Computed values

PET-OMat-S (machine-learned potential) predicts that RuCo [Pmma] has a K0 of 229 GPa. PET-OMat-S (machine-learned potential) gives LiFeC2O6 [R-3] (remark: not the ground state) a modulus of rigidity (Hill average) of 41.88 GPa, a VRH Young's modulus of 105.1 GPa, an elastic stiffness c11 of 198.4 GPa, an elastic stiffness c12 of 44.97 GPa, an elastic stiffness c13 of 22.61 GPa and an elastic stiffness c33 of 103.7 GPa. r²SCAN gives P2-type NaCoO2 (remark: doubtful: two programs disagree under PBEsol) a calculated band gap of 1.67 eV. RPA@r²SCAN gives Hf4SnBN4 [I4/m] a heat of formation of -1.07 eV per atom. PET-OMAD-S (machine-learned potential) gives ZrTaNb6 [Amm2] (shear strain of +2.4% between the [001] and [010] directions) an elastic strain energy of 0.416 meV/atom and a stress in shear of 0.295 GPa. SevenNet-l3i5 (machine-learned potential) gives PdAuBi2 [P-3m1] (pressure: 2 GPa) a K0 of 82 GPa. r²SCAN gives Hf5IrIn4 [P4/mmm] a density of 12.53 g cm⁻³, a ⟨dNN⟩ of 2.995 Å, a lattice parameter a of 3.072 Å, a cell length c of 21.68 Å and an average distance from the Hf site to its first coordination shell of 3.053 Å. r²SCAN predicts that HfZr5C6 [C2/m] (+2.25% (100) biaxial strain, out-of-plane dimension fixed) has a ⟨dNN⟩ of 2.377 Å, a shortest C–neighbor distance in the first coordination shell of 2.368 Å and a largest C–ligand distance in the first coordination shell of 2.400 Å. PET-OMat-S (machine-learned potential) predicts that Cd2WNbN4 [P-6m2] has a volume per atom of 11.9 A^3/atom. GGA-PBEsol predicts that Sr2Sc2O5 [C2/m] has a volume per atom of 14.6 A^3/atom. r²SCAN gives ordered RbMo0.5W0.5Cl6 [R-3m] (+4.5% (0001) biaxial strain, out-of-plane dimension fixed) a magnetization M of 0.12 μB per atom. SG4 gives BaAg2Pd [Cmcm] (+1.6% biaxial strain in the (100) plane) a mean density of states in a window of roughly ±0.2 eV centred on EF of 0.376 states/eV per atom, an elastic strain energy of 1.816 meV/atom and an average in-plane stress (tensile positive) of 0.898 GPa.